First-principles data

Calculations on beryllium nickel oxide (Be₄NiO₅) (No. 29) with r2SCAN+U yield a volume of 7.5 Å³ per atom.

With r2SCAN+rVV10, we obtain for Cu₃SF (No. 82) a volume of 13.7 Å³ per atom.

With r2SCAN+rVV10, we obtain for AgBiTeSe (P3m1) a volume of 29.9 Å³ per atom.

With r2SCAN meta-GGA, we obtain for MnFeAl10 (P312) a G of 62 GPa and a Young's modulus E of 152 GPa.

Calculations on Zn₃SnGe₂Sb₂Te₂ (No. 119) with r2SCAN+rVV10 yield an enthalpy of formation of -0.20 eV per atom.

With r2SCAN meta-GGA, we obtain for CoNiIr3In2 (Cm) a net magnetic moment μ of 0.42 μB/atom.

With r2SCAN+U, we obtain for iridium vanadium oxide (IrV₂O₅) (No. 31) a volume of 10.4 Å³ per atom.

Calculations on potassium barium yttrium telluride (K₃BaY₃Te₇) (No. 156) with r2SCAN meta-GGA yield a volume of 37.2 Å³ per atom.